DFT results

formula & space group & method & result \\
\hline
rhombohedral FeCo4 & R-3m & SevenNet-l3i5 (machine-learned potential) & ΔHf 0.0 eV atom⁻¹ \\
tetragonal Hf4CuGa & P4/mcc & r2SCAN meta-GGA & average volume per atom 19 Å3/atom \\